First-principles data

PBE0-D3(BJ) run on the gas-phase reaction As(nPr)3 → As(nPr)2 + nPr finished: reactant As-C distance to the leaving group = 1.972 angstrom, total Wiberg-Mayer bond order to the dissociating ligand = 0.96, k_rel (relaxed force constant) of the bond undergoing dissociation = 237 N/m, atoms-in-molecules (AIM) charge on the leaving ligand in the reactant = -0.28 e, ΔE_elec for dissociation into unrelaxed fragments = 302 kJ/mol